With r2SCAN, we obtain for the (011) orthorhombic Hf2ZnN surface in No. 63 a surface energy of 2.05 J/m2.
With r²SCAN+rVV10, we obtain for tetragonal B14As3P11 in No. 115 a volume of 12.0 Å³/atom.
Calculations on alpha-Ge3N4 with G₀W₀@r²SCAN yield a calculated band gap by G0W0 of 4.15 eV.
With r2SCAN, we obtain for monoclinic Pd6Cu3Al in No. 11 a shear modulus of 38 GPa and a Young's modulus of 106 GPa.
With r2SCAN, we obtain for the (210) monoclinic ScNbSi2 surface in No. 11 an adsorption energy of whole CH4 in r2SCAN of -0.23 eV.
Calculations on monoclinic NaSc8TaW3C9F6 in No. 8 with r2SCAN yield a net magnetic moment of 0.00 μB/atom.
Calculations on triclinic Co2Mn3O9 in No. 2 with r²SCAN+U yield a shear modulus of 134 GPa and a Young's modulus of 332 GPa.
With r²SCAN+U, we obtain for LiGdMg2Mo6O16 in P3m1 a shear modulus of 74 GPa and a Young's modulus of 191 GPa.
With r2SCAN, we obtain for the (111) surface of InAl3N4 in P-43m (remark: may be polar) a surface energy of 3.02 J/m2.
Calculations on Hf5CuSn3 in P63/mcm with r2SCAN yield a bulk modulus of 127 GPa.
Calculations on the (010) monoclinic LiSrLa3ZnSb2O12 surface in No. 7 with r2SCAN yield a surface energy of 1.19 J/m2.
With r2SCAN, we obtain for trirutile ZnTa2O6 a density of 8.42 g/cm³, an energy above competing phases of 7 meV/atom and a cohesive energy of 6.61 eV/atom.
Calculations on monoclinic YAl3N4 in No. 8 with HSE06 yield a calculated least direct gap of 4.30 eV.
Calculations on chlorine at the sulfur position in orthorhombic In2SeS2 in No. 70 with a hydrogen-like model (on r²SCAN's band mass) (remark: a hydrogen-like estimate) yield a dopant donor level below the conduction-band bottom of 0.01 eV and a defect's deepest level, from the nearer band edge of 0.01 eV.
Calculations on monoclinic KTi6Nb3Pb3Sn2 in No. 12 with r²SCAN+rVV10 yield a volume of 21.7 Å³/atom.
With PBEsol, we obtain for the (110) orthorhombic CaNiSi2 surface in No. 63 (no spin) a surface energy of 1.21 J/m2.